At the r²SCAN level, the neutral O vacancy in Zn2BiLi3O6 in #12 shows a change of the net moment by a vacancy of 0.00 μB.